Calculated properties

According to G0W0@ωB97X-D3(BJ)//ωB97X-D3(BJ), gaseous CoCp(CO)(py) (name: carbonyl(cyclopentadienyl)(pyridine)cobalt) (remark: not checked against measurements; a ground state's spin is unsure) has a vertical ionization energy from occupied level 43 (counted from the HOMO, degenerate levels as one) of 33.8 eV.